Calculated properties

The (101) surface of ZrO2 (space group P42/nmc) (11.8 Å film) was studied in HSE06@PBE, where its calculated direct gap E_g,dir equals 5.836 eV. Experiment gives ZrO2 (tetragonal, P42/nmc) a smallest direct gap of 5.87 eV (film, nanostructure, 5 nm layers in Al2O3 nanolaminate, Al2O3 absorption subtracted, optical transmission and reflection).
Within PBE0@PBE, potassium phosphide (space group P63/mmc, hexagonal) is found to have a calculated direct gap E_g,dir of 1.425 eV.